crystal & space group & system & theory & result \\
\hline
Br₃KMn & Pnma & - & r2SCAN+U+rVV10 & volume 28.0 Å³ per atom \\
MnSiTc₂ & Fm3̄m & - & r2SCAN, with independent particles & film's extinction coefficient k at 365 nm 3.63; film's refractive index n at 365 nm 2.96 \\
CGaNb₃ & Cmcm & - & anisotropic Eliashberg theory in r2SCAN & superconducting temperature by anisotropic Eliashberg theory in r2SCAN, with any correction for spin-orbit coupling 2.1 K \\
(100)-oriented Cl₄MnNa surface & P2/c & - & r2SCAN+rVV10 & surface energy 0.26 J/m² \\
NaSe₂Y & R3̄m & temperature: 300 & r2SCAN & lattice thermal conductivity in its best direction at 300 K by the Boltzmann equation in r2SCAN 5.81 W/(m K); mean lattice thermal conductivity with one isotope of each element at 300 K by the Boltzmann equation in r2SCAN 4.53 W/(m K); share of the heat-carrying phonons' scattering that is by four-phonon collisions at 300 K by the Boltzmann equation in r2SCAN 15.0 %; free path beyond which half of the heat is carried at 300 K by the Boltzmann equation in r2SCAN 18.8 nm; lattice thermal conductivity along a at 300 K by the Boltzmann equation in r2SCAN 5.81 W/(m K); lattice thermal conductivity along b at 300 K by the Boltzmann equation in r2SCAN 5.81 W/(m K) \\
CrS₃Si & R3̄ & - & HSE06 & calculated band gap 2.48 eV \\
(102)-oriented chalcopyrite As₂MgSn surface & I4̄2d & - & r2SCAN+rVV10 & surface energy 0.79 J/m² \\
ZnAlAsS & R3m & - & evGW0 & calculated band gap 2.80 eV \\